Simulation summary

## dissociation of adsorbed IrCl(CO)3 into adsorbed Ir(CO)3 and Cl on B-precovered Ir(111) (21.3 B atoms per nm²), lateral cell area: 1.03 nm²
harmonic transition-state theory on r2SCAN+rVV10//rev-vdW-DF2 results
remark: the same calculation in rev-vdW-DF2 missed its lab check on clean surfaces' barriers; the surface itself rearranges; an adsorbed state may be short-lived; the layer rearranges into a higher form than its reference, and a lower one may exist; the search may have missed a lower arrangement of the layer; no saddle, as the path falls straight to the products; may be too fast, as any rise to the separated fragments isn't counted
log10 of the forward rate constant in s⁻¹ (200 °C): 12.8
log10 of the forward rate constant in s⁻¹ (300 °C): 12.9
log10 of the forward rate constant in s⁻¹ (400 °C): 12.9

## formation of adsorbed 1,5-cyclooctadiene and H* from cyclo[CH2CH2CH2CHCH2CH2CHCH]* on Rh(100), cod: 1,5-cyclooctadiene
harmonic transition-state theory on RPBE//rev-vdW-DF2 results
log10 of the forward rate constant in s⁻¹ (200 °C): 9.2
log10 of the forward rate constant in s⁻¹ (300 °C): 9.9
log10 of the forward rate constant in s⁻¹ (400 °C): 10.5
log10 of the backward rate constant in s⁻¹ (300 °C, per site at unit coverages): 6.3

## the reaction HI* → H* + I* on Ru(0001) precovered with 11.8 F per nm², 1.02 nm² cell
harmonic transition-state theory on rev-vdW-DF2 results
remark: this method missed its lab check on clean surfaces' barriers
log10 of the forward rate constant in s⁻¹ (200 °C): 7.6
log10 of the forward rate constant in s⁻¹ (300 °C): 8.6
log10 of the forward rate constant in s⁻¹ (400 °C): 9.3
log10 of the backward rate constant in s⁻¹ (300 °C, per site at unit coverages): 1.3